Simulation summary

Ruddlesden–Popper Cs2SnI4 by r2SCAN+rVV10 → magnetic moment 0.00 μB/atom
KLi2P (Pmmn) by LAK → volume 21.4 Å³/atom
BiReO4(TeO3) (P21, #4) by r²SCAN → magnetic moment 0.00 μB/atom
Na3BS3 (P-62c) by PBE → calculated least direct gap 2.93 eV
LiMg2Ga (Fm-3m, #225) by r²SCAN → density 2.87 g/cm³, cohesive energy 2.16 eV/atom, states at Fermi level 0.222 per eV per atom
LuRu4B4 (P42/nmc, #137) by PBE → magnetic moment 0.00 μB/atom
K2MnSe2 (Ibam) by HSE06 → calculated least direct gap 3.25 eV, density 3.14 g/cm³
NaBS2O8 (I-4, #82) by G0W0 with spin-orbit coupling → calculated band gap 10.19 eV